Calculated properties

## HfCo2Ge (P4/mmm)
DFT (r2SCAN) results
remark: doubtful: it includes the strain energy of another functional's geometry
formation enthalpy: -0.14 eV atom⁻¹